compound  space group  case  functional  lowest q = 0 optical phonon frequency ν_opt (minus sign if imaginary) [1/cm]
TiSi2O6  C2  +1.5% biaxial strain parallel to (001), zero out-of-plane strain  PET-MAD-S 1.6 (machine-learned potential)  72.68